{"compound": "alpha-lithium oxide", "method": "DFT-HSE06", "theoretical direct band gap [eV]": 7.22}
{"compound": "Mg16Zn8TeSe15S8", "space_group": "P1", "method": "r²SCANh", "magnetic moment [Bohr magnetons per atom]": 0.0}
{"compound": "Ca24Co5InO36", "space_group": "P-3", "method": "r²SCAN+U", "remark": "the magnetic order is undecided", "maximum local magnetic moment [μB]": 1.73, "net magnetization [T]": 0.06, "ferromagnetic stabilization energy relative to the lowest competing magnetic order [meV per magnetic atom]": 0.0}
{"compound": "Y2FeCrO6", "space_group": "P21/c", "method": "DFT-r2SCAN", "formation enthalpy [eV atom⁻¹]": -3.0}